Relaxed structures from a DFT study of S on P's site at the In core of the perfect 60° dislocation in InP (F-43m)

They can include metastable forms and reference structures, such as a clean host or a free molecule. Learned potentials proposed many of the starting structures, and made any amorphous part.

The defect in the dipole's cell (In288P287S, net moment 1 μB), relaxed in r2SCAN:
576
Lattice="19.6787 -20.5315 -0.9592 23.5939 20.5315 0.4259 0 0 16.707" pbc="T T T"
P 25.775 -0.455 -0.334
P 23.936 -3.843 -0.061
In 19.053 -2.974 -0.066
In 26.345 -2.976 -0.059
P 16.711 -3.881 0.04
P 21.712 -7.255 0.124
P 29.09 -7.186 0.135
In 24.119 -6.404 0.09
P 31.57 -3.557 0.076
P 21.512 -17.532 0.209
In 23.972 -16.657 0.203
P 24.136 -14.09 0.223
In 26.583 -13.255 0.229
P 26.642 -10.669 0.191
In 21.777 -9.815 0.199
In 29.078 -9.8 0.215
In 16.909 -6.417 0.208
In 31.515 -6.214 0.184
P 11.421 -0.629 0.238
In 16.783 -16.683 0.259
P 16.941 -14.13 0.336
In 19.34 -13.241 0.261
P 19.376 -10.686 0.261
In 14.626 -9.844 0.4
P 14.552 -7.317 0.41
In 34.19 -2.867 0.381
P 12.245 -10.705 0.538
In 12.063 -3.082 0.455
In 9.826 -6.611 0.645
P 42.152 -0.472 0.581
P 34.932 -0.348 0.582
In 37.43 0.424 0.564
P 7.412 -7.327 0.771
P 9.803 -4.125 0.803
P 37.957 2.95 0.758
In 5.356 -2.933 0.933
In 35.866 7.316 0.903
In 33.401 4.101 1.04
P 33.446 6.589 0.999
P 6.043 -0.448 1.141
In 1.327 0.465 1.105
P 31.077 3.193 1.124
In 31.014 10.69 1.116
In 8.575 0.386 1.164
P 9.213 2.9 1.194
In 28.644 7.381 1.218
P 28.612 9.9 1.23
In 11.796 3.608 1.278
P 11.773 6.255 1.255
P 26.306 6.428 1.324
In 14.188 7.21 1.321
P 14.207 9.827 1.255
P 21.486 9.811 1.346
In 16.643 10.671 1.324
In 23.884 10.69 1.316
P 23.951 13.247 1.348
P 16.725 13.256 1.32
In 26.343 14.153 1.305
P 16.858 2.955 1.447
In 26.439 3.883 1.388
P 19.115 6.388 1.387
In 21.519 7.249 1.379
In 19.172 14.089 1.363
P 19.403 16.651 1.426
P 26.543 16.702 1.395
In 21.861 17.541 1.433
P 14.922 -0.556 1.468
P 24.102 2.96 1.487
In 19.266 3.822 1.479
In 17.263 0.404 1.634
P 22.164 -0.462 1.727
P 29.307 -0.423 1.721
In 24.529 0.426 1.716
P 20.283 -3.849 2.042
In 22.665 -2.988 2.002
In 31.408 0.843 2
P 27.679 -3.802 2.067
In 15.502 -3.004 2.11
In 30.121 -2.895 2.111
P 25.374 -7.243 2.191
In 20.489 -6.399 2.206
In 27.796 -6.378 2.206
P 17.913 -17.571 2.338
In 20.34 -16.66 2.297
P 20.517 -14.102 2.343
In 22.937 -13.232 2.311
P 22.989 -10.666 2.289
P 30.277 -10.722 2.316
In 25.412 -9.817 2.272
P 18.11 -7.275 2.296
P 32.728 -7.156 2.297
In 15.808 -13.232 2.44
In 18.191 -9.82 2.354
In 35.198 -6.376 2.436
P 15.808 -10.695 2.476
In 13.363 -6.478 2.513
P 13.222 -3.959 2.522
P 35.385 -3.79 2.474
In 11.05 -9.905 2.647
In 37.907 -2.989 2.552
P 11.016 -7.4 2.715
P 38.543 -0.475 2.653
In 41.004 0.428 2.658
In 34.032 0.655 2.785
In 6.285 -6.441 2.88
In 8.774 -3.174 2.92
In 36.948 3.927 2.88
P 6.373 -3.907 3.003
P 34.566 3.137 3.025
P 37.013 6.45 2.97
In 32.254 7.375 3.126
P 2.454 -0.429 3.187
In 4.922 0.463 3.224
P 5.477 2.995 3.249
In 29.918 4.056 3.241
P 32.221 9.885 3.185
P 9.524 -0.732 3.284
In 7.989 3.798 3.277
P 8.104 6.384 3.281
P 29.864 6.564 3.279
In 10.569 7.189 3.33
In 13.004 10.749 3.327
In 27.441 10.732 3.335
In 13.557 0.257 3.43
P 13.137 2.84 3.389
P 15.45 6.369 3.426
In 25.111 7.281 3.418
P 17.861 9.809 3.417
P 25.066 9.831 3.401
In 20.281 10.664 3.434
P 20.363 13.229 3.449
P 27.479 13.269 3.384
In 22.779 14.11 3.443
P 27.649 3.011 3.475
In 15.554 3.782 3.502
P 22.734 6.394 3.473
In 17.873 7.232 3.464
P 23.01 16.667 3.515
In 25.43 17.591 3.493
P 20.517 2.966 3.589
In 22.897 3.839 3.565
P 18.545 -0.457 3.765
P 25.761 -0.471 3.842
In 20.919 0.423 3.781
In 28.079 0.498 3.78
P 23.935 -3.846 4.116
In 19.053 -2.974 4.111
In 26.348 -2.989 4.123
P 16.712 -3.88 4.217
P 21.713 -7.255 4.301
P 29.09 -7.189 4.313
In 24.119 -6.406 4.268
P 31.575 -3.568 4.264
P 21.506 -17.53 4.379
In 16.804 -16.68 4.446
In 23.968 -16.656 4.376
P 24.135 -14.089 4.398
In 26.583 -13.256 4.404
In 19.345 -13.239 4.439
P 19.379 -10.684 4.438
P 26.642 -10.669 4.367
In 21.779 -9.814 4.377
In 29.077 -9.802 4.392
In 16.909 -6.417 4.385
In 31.517 -6.224 4.365
P 11.42 -0.632 4.415
P 16.949 -14.127 4.516
In 14.624 -9.846 4.577
P 14.552 -7.318 4.587
In 12.062 -3.084 4.632
In 34.202 -2.895 4.568
P 12.245 -10.712 4.716
P 42.141 -0.465 4.736
In 9.825 -6.615 4.822
P 35.014 -0.419 4.828
In 37.478 0.43 4.768
P 7.412 -7.337 4.948
P 37.999 2.954 4.947
P 9.802 -4.128 4.979
In 5.356 -2.932 5.11
In 33.442 4.053 5.146
In 35.855 7.305 5.076
P 33.443 6.561 5.191
P 6.042 -0.448 5.318
In 8.574 0.387 5.34
In 1.32 0.467 5.271
P 31.087 3.183 5.311
In 31.016 10.678 5.295
P 9.212 2.901 5.37
P 11.773 6.255 5.432
In 28.665 7.341 5.394
P 14.206 9.827 5.431
P 28.62 9.868 5.405
In 11.795 3.608 5.455
P 26.314 6.418 5.5
In 14.187 7.21 5.497
P 21.483 9.811 5.523
In 16.642 10.675 5.496
In 23.88 10.692 5.495
P 23.949 13.249 5.525
P 16.722 13.261 5.487
In 19.169 14.094 5.536
In 26.34 14.159 5.481
P 14.921 -0.557 5.643
P 16.856 2.955 5.623
In 26.461 3.873 5.568
P 19.114 6.388 5.563
In 21.517 7.249 5.557
P 19.399 16.658 5.595
P 26.542 16.706 5.572
In 21.859 17.546 5.607
P 24.116 2.959 5.663
In 19.264 3.823 5.657
In 17.261 0.403 5.808
P 22.167 -0.462 5.904
P 29.324 -0.423 5.904
In 24.535 0.424 5.902
P 20.283 -3.848 6.219
P 27.68 -3.804 6.248
In 22.666 -2.988 6.18
In 31.437 0.833 6.207
In 15.501 -3.005 6.287
In 30.122 -2.896 6.294
In 25.414 -9.817 6.449
P 25.374 -7.244 6.368
In 20.489 -6.399 6.383
In 27.797 -6.381 6.385
P 17.937 -17.569 6.522
In 20.355 -16.657 6.478
P 20.524 -14.1 6.521
In 22.942 -13.23 6.488
P 22.991 -10.665 6.466
P 30.275 -10.725 6.494
In 18.191 -9.82 6.531
P 18.11 -7.275 6.473
P 32.727 -7.165 6.477
In 15.806 -13.233 6.615
In 35.201 -6.397 6.617
P 15.808 -10.697 6.652
In 13.362 -6.48 6.689
P 13.222 -3.96 6.698
P 35.393 -3.82 6.659
In 37.909 -2.998 6.731
In 11.048 -9.91 6.822
P 38.595 -0.494 6.836
In 41.039 0.43 6.837
P 11.015 -7.403 6.891
In 34.064 0.664 6.968
In 6.285 -6.443 7.054
In 8.774 -3.173 7.096
In 36.943 3.919 7.051
P 37.013 6.445 7.144
P 6.373 -3.908 7.179
P 34.556 3.15 7.21
In 32.257 7.361 7.304
P 2.447 -0.424 7.359
In 4.917 0.465 7.398
P 5.472 2.996 7.424
P 32.221 9.875 7.365
P 9.524 -0.732 7.46
In 7.986 3.798 7.453
In 29.944 4.012 7.454
P 8.102 6.383 7.457
P 29.874 6.53 7.466
In 10.568 7.186 7.507
In 13.002 10.743 7.505
In 27.44 10.734 7.495
In 13.558 0.258 7.607
P 13.137 2.841 7.566
P 15.45 6.37 7.603
P 22.735 6.394 7.647
In 17.872 7.235 7.64
In 25.114 7.275 7.591
P 17.858 9.812 7.592
P 25.067 9.827 7.575
In 20.279 10.667 7.61
P 20.36 13.233 7.623
P 27.479 13.27 7.554
In 22.776 14.114 7.619
P 27.656 3 7.662
In 15.553 3.782 7.679
In 22.902 3.839 7.738
P 23.007 16.671 7.689
In 25.428 17.594 7.67
P 20.52 2.967 7.763
P 18.539 -0.459 7.938
P 25.774 -0.468 8.023
In 20.91 0.423 7.952
In 28.104 0.488 7.977
P 23.935 -3.846 8.293
In 19.052 -2.975 8.287
In 26.347 -2.988 8.303
In 24.118 -6.406 8.445
P 16.711 -3.881 8.393
P 31.575 -3.575 8.442
P 26.642 -10.671 8.545
P 21.712 -7.255 8.478
P 29.089 -7.191 8.491
In 31.516 -6.227 8.543
P 21.512 -17.53 8.564
In 16.81 -16.679 8.621
In 23.972 -16.656 8.557
P 24.136 -14.09 8.577
In 26.583 -13.257 8.582
In 19.349 -13.238 8.615
P 19.38 -10.683 8.614
In 21.78 -9.814 8.553
In 29.077 -9.804 8.57
In 16.907 -6.418 8.561
P 11.42 -0.63 8.591
P 16.953 -14.126 8.689
In 34.2 -2.915 8.741
In 14.622 -9.849 8.751
P 14.551 -7.32 8.763
In 12.063 -3.083 8.808
P 12.243 -10.718 8.892
P 42.155 -0.468 8.922
In 37.524 0.426 8.936
In 9.825 -6.613 8.996
P 35.071 -0.456 8.972
P 7.412 -7.334 9.124
P 38.007 2.954 9.121
P 9.803 -4.126 9.155
In 35.849 7.298 9.244
In 5.355 -2.932 9.284
In 33.424 4.033 9.328
P 33.439 6.545 9.376
P 6.038 -0.446 9.492
In 8.571 0.386 9.516
In 1.329 0.468 9.453
P 9.21 2.9 9.546
P 31.096 3.112 9.538
In 28.652 7.368 9.544
In 31.017 10.681 9.469
In 11.794 3.607 9.631
P 11.772 6.254 9.609
P 14.206 9.825 9.61
P 28.615 9.889 9.57
P 19.114 6.39 9.738
P 26.313 6.414 9.673
In 14.186 7.209 9.675
In 21.518 7.25 9.731
P 21.484 9.812 9.697
In 16.643 10.669 9.676
In 23.882 10.693 9.667
P 16.724 13.253 9.672
P 23.948 13.25 9.699
In 19.169 14.09 9.715
In 26.341 14.156 9.654
P 26.541 16.704 9.746
P 14.922 -0.555 9.82
P 16.857 2.955 9.799
P 24.115 2.961 9.839
In 19.265 3.823 9.831
In 26.465 3.865 9.75
P 19.403 16.653 9.776
In 21.86 17.546 9.786
In 17.263 0.404 9.986
P 22.151 -0.466 10.074
P 29.334 -0.426 10.095
In 24.514 0.424 10.063
P 20.281 -3.85 10.395
P 27.677 -3.808 10.426
In 22.663 -2.99 10.356
P 25.372 -7.247 10.545
In 15.502 -3.003 10.463
In 30.118 -2.889 10.469
P 22.989 -10.668 10.644
In 25.412 -9.819 10.626
P 18.109 -7.275 10.649
In 20.488 -6.4 10.56
In 27.794 -6.382 10.563
In 31.436 0.799 10.637
P 17.929 -17.568 10.706
In 20.351 -16.658 10.66
P 20.521 -14.101 10.7
In 22.94 -13.232 10.666
P 30.276 -10.724 10.672
In 18.191 -9.821 10.706
P 32.727 -7.162 10.657
In 15.811 -13.232 10.786
P 15.808 -10.696 10.828
In 35.2 -6.396 10.799
P 35.396 -3.819 10.839
In 13.364 -6.477 10.864
P 13.223 -3.957 10.875
In 37.911 -2.996 10.907
In 11.049 -9.902 10.992
P 38.604 -0.494 11.024
In 41.044 0.429 11.02
P 11.016 -7.397 11.067
In 34.147 0.612 11.104
In 6.284 -6.439 11.229
In 36.95 3.921 11.218
In 8.774 -3.173 11.272
P 37.018 6.446 11.313
P 6.372 -3.905 11.354
P 34.572 3.121 11.386
P 2.45 -0.427 11.54
In 32.251 7.373 11.471
P 32.223 9.885 11.543
P 9.524 -0.731 11.636
In 4.919 0.464 11.577
P 5.476 2.995 11.603
In 7.988 3.798 11.631
In 29.922 4.092 11.574
P 8.103 6.383 11.635
P 29.851 6.597 11.627
P 13.137 2.841 11.742
In 10.568 7.187 11.685
P 25.066 9.83 11.749
In 13.002 10.745 11.684
In 27.44 10.732 11.672
P 27.479 13.269 11.73
In 13.558 0.258 11.784
P 27.67 2.988 11.835
P 15.45 6.369 11.78
P 22.735 6.394 11.822
In 17.873 7.232 11.818
In 25.114 7.279 11.76
P 17.86 9.809 11.772
In 20.281 10.665 11.787
P 20.361 13.231 11.802
In 22.778 14.112 11.796
In 25.429 17.592 11.847
P 20.517 2.967 11.939
In 15.554 3.782 11.855
In 22.898 3.838 11.912
P 23.008 16.67 11.868
P 18.542 -0.457 12.117
In 20.916 0.423 12.132
In 28.04 0.445 12.125
P 25.713 -0.484 12.189
P 23.928 -3.854 12.47
In 19.053 -2.973 12.464
In 26.338 -2.993 12.477
In 24.114 -6.412 12.622
P 16.712 -3.879 12.57
P 31.582 -3.559 12.616
P 21.513 -17.532 12.741
In 23.973 -16.657 12.734
P 26.642 -10.669 12.722
In 21.776 -9.818 12.73
In 29.078 -9.8 12.747
P 21.708 -7.26 12.655
P 29.091 -7.187 12.668
In 16.91 -6.415 12.738
In 31.517 -6.213 12.721
In 16.798 -16.681 12.805
P 24.137 -14.09 12.754
In 26.584 -13.256 12.759
In 19.344 -13.241 12.793
P 19.376 -10.687 12.792
P 11.42 -0.629 12.767
P 16.946 -14.129 12.867
In 14.63 -9.84 12.927
P 14.554 -7.313 12.94
In 34.22 -2.888 12.917
In 12.062 -3.082 12.985
P 12.248 -10.696 13.066
P 42.151 -0.469 13.109
In 37.519 0.402 13.128
In 9.826 -6.612 13.174
P 35.083 -0.431 13.189
P 7.411 -7.327 13.3
P 9.803 -4.125 13.332
P 37.984 2.942 13.298
In 33.412 4.096 13.421
In 35.87 7.328 13.404
In 5.356 -2.932 13.462
In 1.327 0.465 13.634
P 33.46 6.587 13.555
In 31.012 10.69 13.642
P 6.041 -0.447 13.671
In 8.573 0.387 13.693
P 9.212 2.9 13.724
P 31.057 3.327 13.701
In 28.646 7.371 13.733
In 31.436 0.83 13.775
In 11.796 3.608 13.809
P 11.773 6.255 13.786
P 26.307 6.42 13.848
P 14.207 9.826 13.787
P 28.613 9.892 13.754
In 23.883 10.691 13.844
In 26.342 14.155 13.831
In 26.455 3.872 13.895
P 19.115 6.388 13.916
In 14.188 7.209 13.852
In 21.519 7.249 13.907
P 21.485 9.811 13.875
In 16.644 10.671 13.855
P 23.95 13.249 13.876
P 16.724 13.255 13.852
In 19.17 14.09 13.893
P 26.543 16.704 13.924
P 14.922 -0.555 13.997
P 16.857 2.955 13.976
P 24.11 2.959 14.013
In 19.265 3.823 14.009
P 19.401 16.654 13.954
In 21.86 17.544 13.964
P 29.306 -0.401 14.249
In 17.263 0.404 14.163
P 22.155 -0.464 14.26
In 24.519 0.424 14.258
In 22.662 -2.99 14.533
P 20.28 -3.852 14.573
P 27.679 -3.799 14.599
In 15.502 -3.003 14.64
In 30.113 -2.856 14.627
P 25.374 -7.243 14.722
In 20.487 -6.402 14.737
In 27.796 -6.374 14.738
In 20.352 -16.659 14.834
In 22.94 -13.231 14.843
P 22.99 -10.666 14.82
P 30.276 -10.723 14.848
In 25.413 -9.817 14.803
P 18.108 -7.279 14.826
P 32.728 -7.16 14.831
P 17.929 -17.572 14.88
P 20.521 -14.101 14.876
In 18.187 -9.825 14.884
In 15.802 -13.24 14.965
P 15.802 -10.702 15.005
In 13.363 -6.476 15.042
In 35.199 -6.389 14.977
P 35.39 -3.811 15.023
P 13.222 -3.957 15.052
In 37.908 -3.003 15.088
In 11.049 -9.902 15.173
P 11.016 -7.397 15.245
P 38.593 -0.5 15.22
In 41.036 0.425 15.207
In 33.797 0.572 15.211
In 6.284 -6.439 15.408
In 8.774 -3.172 15.45
In 36.97 3.94 15.388
P 6.373 -3.905 15.532
S 34.515 3.154 15.55
P 36.99 6.454 15.49
In 32.234 7.387 15.644
P 2.451 -0.429 15.72
P 32.219 9.895 15.716
P 9.525 -0.731 15.813
In 4.92 0.463 15.755
P 5.477 2.994 15.78
In 7.989 3.798 15.808
In 29.882 4.089 15.797
P 8.103 6.383 15.812
P 29.845 6.595 15.824
P 13.138 2.841 15.92
In 10.569 7.188 15.861
In 25.112 7.279 15.94
P 17.861 9.809 15.949
P 25.066 9.83 15.927
In 13.003 10.747 15.859
In 27.439 10.737 15.854
P 27.479 13.272 15.909
In 13.559 0.259 15.961
P 27.63 3.021 16.012
In 15.555 3.782 16.033
P 15.451 6.37 15.957
P 22.734 6.395 16
In 17.874 7.232 15.995
In 20.282 10.664 15.964
P 20.363 13.23 15.979
In 22.78 14.11 15.973
P 23.01 16.667 16.045
In 25.431 17.59 16.025
P 20.518 2.966 16.117
In 22.898 3.84 16.087
P 18.54 -0.458 16.296
In 20.912 0.423 16.312
In 28.105 0.516 16.289
